Q: What does HSE06//r²SCAN+rVV10 give for the removal of one surface atom as InCl(g) on Cl adsorbed on clean In0.5Ga0.5As(110), coverage 8.2 nm⁻² (A = 1.46 nm² per surface cell) (remark: not checked against measurements; a rebuilt layer, which a real surface needn't reach; an upper bound; the alloy is an ordered stand-in)?
A: The minimum removal energy over the sites sampled, any ligands coming from the surface is 1.00 eV.

Q: What does ωB97M-V//ωB97X-D3(BJ) give for an intermediate in the gas-phase ligand metathesis Zr(C2H5)Cl3 + Zn(C2H5)2 → Zr(C2H5)2Cl2 + Zn(C2H5)Cl (multiplicity 1, old and new bonds coexisting, off-pathway) (remark: not checked against measurements)?
A: The relative enthalpy at 298 K (vs. separated reactants) is -47.2 kJ/mol.

Q: What does HSE06 on r²SCAN geometries give for an O atom (bonded to 1 In and 3 Ga; to 3 Ga without the defect; 2.55 Å from the defect) at an O vacancy holding two H (charge 0; as two H on metals; the missing O was bonded to 1 In and 2 Ga; nearest metals Ga at 2.0 Å, In at 2.0 Å, Ga at 2.4 Å, Ga at 3.0 Å and Ga at 3.2 Å) in amorphous In-Ga oxide (In:Ga = 1:5) (remark: such values missed their lab check; a learned potential made the glass)?
A: The oxygen-17 quadrupolar coupling C_Q is 2.06 MHz.

Task: estimate the PBEsol + harmonic transition-state theory on rescaled r²SCAN geometries and vibrations result for C migration by the interstitial mechanism in MoN (Pnma) (at rest C takes a site of N and pushes that atom out, in the fastest direction, along [001]) (remark: not checked against measurements; a lower path may have been missed; most of the impurity would be trapped at vacancies, so a measured diffusivity would be lower; reaching this path from the most stable site may cost more).
Answer: log₁₀[D(100 °C)/(m² s⁻¹)] -52.1, log₁₀[D(400 °C)/(m² s⁻¹)] -31.7, log₁₀[D(800 °C)/(m² s⁻¹)] -22.3, Arrhenius activation energy E_a of diffusion at 400 °C 3.38 eV and common logarithm of the diffusion frequency factor D₀ in m²/s at 400 °C -6.4

Task: estimate the r²SCAN on HSE06 geometries result for the Ta_Zr-O_i complex in baddeleyite (zirconium(IV) oxide) (charge 0, spin 1/2, about C1 symmetry, nucleus: Zr with 8 O at 2.08 to 2.36 Å, 2.11 Å from the atom with the most spin) (remark: this charge is never the stable one; the isotropic part lacks core polarization; in a test radical the isotropic part was over 25% off the all-electron value).
Answer: ⁹¹Zr anisotropic hyperfine coupling constant b (A∥ = a + 2b) 0.37 MHz

Task: estimate the r²SCAN+rVV10 result for the band of the bend of OH bonded to Si (one mode per cell) at the reacting site after the step O-SiMe3* + InMe3 → O-InMe2* + SiMe4 (earlier: SiMe3(NMe2) binds at O-H and loses NMe2 as HNMe2) on α-cristobalite SiO2(101) with 4.9 single silanols per nm² (1.6 nm² cell) (remark: such values missed their lab check in r2SCAN+rVV10; the product may have lower forms).
Answer: harmonic normal-mode frequency 1069 1/cm and harmonic vibrational frequency upon H-to-D isotopic substitution 802 1/cm

Q: What does HSE06-D3(BJ)//r²SCAN+rVV10 give for the ligand transfer F* + BBr3 → Br* + BFBr2, which hands Br to a top Al atom (originally bonded to 6 F) on sixfold-coordinated site on the α-AlF3 (01-12) surface (A = 1.92 nm² per surface cell) (remark: r2SCAN+rVV10 missed its lab check on barriers; a more strongly bound state lies off this path)?
A: The effective barrier including desorption, defined as the largest rise from any state to a later state is 1.00 eV.

Task: estimate the r²SCAN result for Cu on Si's site in Si2CN4 (Aea2) (remark: the spin is unsure).
Answer: local magnetic moment on the Cu atom in charge state +2, within its PAW sphere 0.39 Bohr magnetons, local magnetic moment on the Cu atom in charge state 0, within its PAW sphere 0.85 Bohr magnetons, local magnetic moment on the Cu atom in charge state -1, within its PAW sphere 0.80 Bohr magnetons and local magnetic moment on the Cu atom in charge state -2, within its PAW sphere 0.61 Bohr magnetons

Q: What does r²SCAN give for (Ba,Nb)-codoped HfO2 in the non-polar Pbcn phase, with Ba on 6.25% and Nb on 12.5% of cation sites (cell and ions relaxed to zero stress, single Hf26Nb4Ba2O64 SQS cell) (remark: not checked against measurements)?
A: The shortest cell edge in the pseudocubic setting is 4.936 Å, the intermediate axis length of the pseudocubic unit cell is 5.247 Å and the long-axis lattice parameter of the pseudocubic cell is 5.715 Å.

Q: What does HSE give for a Pb_Al center in ordered Ga0.125Al0.875N (No. 8) (ordered alloy, Wyckoff position 2a, coordinated by 4 N at an average distance of 1.90 Å) (remark: a charge may not be stable; this method missed its lab check on levels)?
A: The photoluminescence linewidth at 300 K for recombination of a valence-band hole with the defect in charge state 0 is 0.63 eV.

Q: What does GGA-PBEsol give for C atoms dispersed at random in the lattice interstices of columbium (No. 229) (defect-to-lattice-site ratio 6.0:100)?
A: The ρ_calc is 8.52 g/cm3 and the (V − V_perfect)/V_perfect at equal number of lattice sites (uncertainty ≥ 0.5 pp) is 3.0 %.

Q: What does r²SCAN+rVV10 give for the reaction Mg* + 2 HCl(g) + 2 PEt3(g) → Mg vacancy holding 2 H + MgCl2(PEt3)2(g) at a top Mg atom (originally bonded to 5 O) on MgO(100) at zero adsorbate coverage (A = 1.41 nm² per surface cell) (remark: not checked against measurements)?
A: The total reaction energy per atom removed is -1.33 eV.

Q: What does PBEsol on r²SCAN geometries give for Rh impurity in molybdenum hemicarbide (No. 60) (element-rich limits at μ_i = μ_i(pure element) or where a vacancy formation energy reaches zero, other compounds neglected) (remark: not checked against measurements)?
A: The Mo-rich equilibrium activation enthalpy of interstitial diffusion, with its most stable site as the zero of energy is 5.10 eV and the C-rich equilibrium activation enthalpy of interstitial diffusion, with its most stable site as the zero of energy is 5.40 eV.

Q: What does transition-state theory on r²SCAN+rVV10 give for a single Ag adatom at a square-microfacet (A-type) step on the Cu(111) surface (remark: this method missed its lab check on barriers)?
A: The ledge-diffusion hop rate per path along the step bottom at 25 °C is 6.5e+08 s⁻¹, the ledge-diffusion hop rate per path along the step bottom at 100 °C is 3.4e+09 s⁻¹, the ledge-diffusion hop rate per path along the step bottom at 250 °C is 2.2e+10 s⁻¹ and the ledge-diffusion hop rate per path along the step bottom at 400 °C is 6.3e+10 s⁻¹.

Task: estimate the r²SCAN on HSE06 geometries result for an Au_In center in bixbyite diindium trioxide (No. 206) (charge +1, spin 1/2, on the In site with 6 O at a mean 2.18 Å, about Ci symmetry, nucleus: In with 6 O at 2.12 to 2.27 Å, 3.35 Å from the atom with the most spin, mean of 2 alike) (remark: this charge is never the stable one).
Answer: indium-115 quadrupole coupling constant eQV_zz/h 141 MHz and atomic spin population (Voronoi partitioning) 0.000 electrons

Q: What does r²SCAN ΔSCF on r²SCAN+rVV10 geometries give for an N atom (bonded to 2 C and Ti, and to Ti of the surface; one of 2 alike) of intact adsorbed Ti(NMe2)4 on pristine C54 TiSi2(001) (coverage = 0.64/nm2) (remark: not checked against measurements; the thin slab distorts; the surface is metastable, as it has a lower form; partly dissociated, with a bond stretched by over 18%)?
A: The N 1s binding energy shift with respect to N bound to 2 C and one Ti in gas-phase TDMAT (work function of the adsorbate-free surface added) is -0.99 eV, the initial-state part of the N 1s shift (relative to N bonded to 2 C and Ti in gaseous Ti(NMe2)4, after adding the adsorbate-free surface's work function) is 1.05 eV and the final-state (screening) part of the N 1s shift (relative to N bonded to 2 C and Ti in gaseous Ti(NMe2)4, after adding the adsorbate-free surface's work function) is -2.04 eV.

Q: What does GGA-PBEsol give for the band of the wag of AsH2 bonded to Ge (one mode per cell) at the reacting site after the step AsH3(g) → AsH2* + H* (at the two atoms of one dimer (bare Ge and bare Ge)) on clean Si(001)-2×1, with its top two layers of Ge (2.4 nm² cell) (remark: the product may have lower forms)?
A: The harmonic normal-mode frequency is 558 1/cm.

Task: estimate the DD-r²SCAN result for the Si_Hf-Sr_Hf complex in ordered Hf0.5Zr0.5O2 (No. 7) (atomically ordered alloy, global-minimum geometry for each charge state q) (remark: not checked against measurements).
Answer: minimum eigenvalue of the elastic dipole tensor P(q = -2), electron chemical potential at the VBM (positive for a defect that expands the host) -0.5 eV, intermediate principal double-force moment of the defect (elastic dipole, positive = expansive), charge -2, Fermi level at the top of the valence band 19.5 eV and elastic dipole tensor, max. principal value (q = -2, E_F at VBM, > 0 for expansion) 27.1 eV

Q: What does r²SCAN+rVV10 give for a gain peak (mostly the symmetric C-H stretch of CH2 bonded to C and S) in the infrared difference spectrum (after less before, reacting groups only, field normal to the surface, 20 cm-1 line width) of the step EtSH → SEt* + H* (EtSH dissociates at a bond to H) on clean (110) surface of molybdenum (A_cell = 1.1 nm²) (remark: such values missed their lab check in r2SCAN+rVV10; the product may have lower forms)?
A: The harmonic normal-mode frequency is 3043 1/cm.

Q: What does r²SCAN ΔSCF on r²SCAN+rVV10 geometries give for a C atom (in C2H7NSi; bonded to 3 H and N; one of 2 alike) of reacted SiH3(NMe2) (split into C2H7NSi (on Ir and O), H (on Ir) and OH (with O from the slab, with no bond to the surface)) on Ir(111)-(2×2) with 0.25 ML of O in fcc sites (coverage = 0.98/nm2) (remark: not checked against measurements; other products may be lower)?
A: The core-level C 1s binding-energy shift (relative to C bonded to 3 H and N in gaseous SiH3(NMe2), after adding the adsorbate-free surface's work function) is -0.96 eV, the initial-state part of the C 1s shift (relative to C bonded to 3 H and N in gaseous SiH3(NMe2), after adding the adsorbate-free surface's work function) is 1.32 eV and the final-state (screening) part of the C 1s shift (relative to C bonded to 3 H and N in gaseous SiH3(NMe2), after adding the adsorbate-free surface's work function) is -2.28 eV.

Task: estimate the r²SCAN+rVV10 result for monoclinic (P21/c) HfO2 with Na on 6.25% of the cation sites and compensating vacancies on 4.69% of the O sites (stress-free, one quasi-random Hf30Na2O61 cell).
Answer: effective coordination number of sodium 5.2, mean bond length around Na 2.257 Å, effective coordination number of hafnium 6.5, mean bond length around Hf 2.115 Å, effective coordination number of oxygen 3.4 and mean bond length around O 2.121 Å

Task: estimate the r²SCAN+rVV10 result for the reaction NH3 → NH2* + H* (dissociative adsorption) on adsorbate-free Au(111) (lateral cell area of 1.16 nm²).
Answer: ΔZPE‡ (transition state minus adsorbed state) -0.25 eV, ΔZPE of the transition state relative to the separated reactants -0.16 eV, change in the pre-reaction adsorption energy on including ZPE 0.09 eV and zero-point energy correction to the reaction energy from the separated reactants to the product -0.14 eV

Task: estimate the r²SCAN+rVV10 result for the reaction Al-N + H2S → Al-SH + H-N of one molecule with one Al-N bond in a-AlN (molecule-free reference at a typical 1.9 Å bond, attacked Al 4-fold coordinated by N, leaving N bound to 4 Al at 112°, 116° and 121° to the bond) (remark: a learned potential made the glass).
Answer: Bader atomic charge Q of the attacked aluminum centre 2.41 e and atoms-in-molecules (AIM) net charge of the leaving nitrogen -2.40 e

Task: estimate the DD-r²SCAN result for the Cd_Ga-Mg_Ga complex in cubic gallium monophosphide (ground-state configuration in each charge state) (remark: the pair may not be bound; not checked against measurements).
Answer: minimum eigenvalue of the elastic dipole tensor P(q = -2), electron chemical potential at the VBM (positive for a defect that expands the host) 8.6 eV, intermediate principal double-force moment of the defect (elastic dipole, positive = expansive), charge -2, Fermi level at the top of the valence band 9.6 eV and elastic dipole tensor, max. principal value (q = -2, E_F at VBM, > 0 for expansion) 10.2 eV

Q: What does r²SCAN give for an O atom (bonded to 2 In and 1 Zn; to 2 In and 2 Zn without the defect; 3.47 Å from the defect) at an O vacancy (charge +2; the missing O was bonded to 1 In and 3 Zn; nearest metals In at 1.9 Å, Zn at 2.2 Å, Zn at 2.6 Å, Zn at 3.0 Å and Zn at 3.3 Å) in amorphous In-Zn-O with In:Zn = 1:1 (remark: such values missed their lab check; a learned potential made the glass; includes a lasting rearrangement of the glass)?
A: The oxygen-17 quadrupolar coupling C_Q is 5.30 MHz and the EFG asymmetry parameter η is 0.53.

Task: estimate the RPBE//rev-vdW-DF2 result for an adlayer of CH3CH(CH2)CH3 on Al-terminated D023-ZrAl3(110) (lateral cell area: 1.47 nm²) (remark: not checked against measurements).
Answer: average formation energy per adsorbed species at 0.7 per square nanometre, relative to CH4 and H2 in the gas phase 3.08 eV, average formation energy per adsorbed species at 1.4 per square nanometre, relative to CH4 and H2 in the gas phase 3.11 eV, average formation energy per adsorbed species at 2.0 per square nanometre, relative to CH4 and H2 in the gas phase 3.11 eV, average formation energy per adsorbed species at 2.7 per square nanometre, relative to CH4 and H2 in the gas phase 3.14 eV, average formation energy per adsorbed species at 3.4 per square nanometre, relative to CH4 and H2 in the gas phase 3.21 eV and average formation energy per adsorbed species at 4.1 per square nanometre, relative to CH4 and H2 in the gas phase 3.32 eV

Q: What does HSE give for the N_O-V_Al complex in rhombohedral lanthanum aluminium oxide (ground-state configuration in each charge state) (remark: rough, as the host's stress is far from linear; not checked against measurements)?
A: The ΔE_form at ε_vol = -1.5% (hydrostatic), q = +2, E_F at VBM is 138 meV, the ΔE_form at ε_vol = +1.5% (hydrostatic), q = +2, E_F at VBM is -160 meV, the strain-induced shift in formation energy under +2% in-plane biaxial strain on (001), q = +2, E_F = E_VBM is -308 meV, the change in defect formation energy at -1% strain under uniaxial stress along [100] for charge state +2, most favorable orientation, Fermi level at the VBM is 151 meV and the change in defect formation energy at +1% strain under uniaxial stress along [100] for charge state +2, most favorable orientation, Fermi level at the VBM is -43 meV.

Q: What does r²SCAN give for diffusion of interstitial Li in dinickel silicide (No. 62) (cell setting with b < a < c)?
A: The net Bader charge of the Li atom in the transition state is 0.79 e, the μ(Li) at the transition state is 0 Bohr magnetons, the saddle-point relaxation volume is 13.6 Å^3, the nearest lithium-nickel distance at the transition state is 1.93 Å and the nearest lithium-silicon distance at the transition state is 2.09 Å.

Task: estimate the B3LYP-D4/C-PCM with 12 explicit outer waters result for the aqueous [TaO(C7H4O3)(OH)2(H2O)]⁻ ion (octahedral, singlet, ligand bound by 1 carboxyl O and 1 phenolic O; ligand, in any protonation state: salicylate).
Answer: ⟨r(Ta–O_phenolic)⟩ 2.016 Å, mean length of the Ta–O bonds to the ligand's carboxyl donors 2.093 Å, average Ta=O bond length 1.792 Å, average Ta–O(hydroxide) bond length 1.980 Å, mean bond length ⟨Ta–O_w⟩ 2.364 Å and number of hydrogen bonds donated to outer-sphere water molecules 4

Task: estimate the r²SCAN result for an In_N center in titanium(III) nitride (No. 225) (remark: not checked against measurements).
Answer: heat of solution of indium (references: bulk In, N2) 11.70 eV

Task: estimate the TASK on r²SCAN geometries result for MgZnO2 (Pmc21) with In on 6.25% of the Mg sites (1.3×10²¹ cm⁻³) (ordered alloy, periodic array of neutral dopants, at the undoped r2SCAN lattice, no spin-orbit coupling) (remark: the same calculation in HSE06 missed its lab check; the mass is rough, as the band is strongly mixed).
Answer: m*_opt (electrons) 0.577 m0 and Drude plasma frequency 1.78 eV

Q: What does r²SCAN ΔSCF on r²SCAN+rVV10 geometries give for a Ta atom (in C16H41N4Ta; bonded to 4 N, and to O of the surface) of reacted Ta(NtBu)(NEt2)3 (turned into C16H41N4Ta (with H2 from the slab, on O)) on amorphous Al2O3 with 7.2 OH per nm² (coverage 0.45 per nm²) (remark: its lab check passed, but had no case like this; one small patch, and a learned potential made the glass; the surface is metastable, as it has a lower form; its calibration, in a metal, may not carry over; other products may be lower; less sure for a transition metal in a compound)?
A: The binding energy E_b of the tantalum 4f7/2 level with respect to the vacuum level of the surface without adsorbates (calibrated to one measured line) is 29.59 eV.